Calculated properties

CsLaTe2 [P63/mmc]
functional: DFT-PBEsol
remark: without LO-TO splitting
highest zone-center phonon: 153 cm⁻¹

Zr₂BC [Amm2]
functional: DFT-PBEsol
lowest optical phonon at the zone centre (negative if imaginary): 200.0 cm⁻¹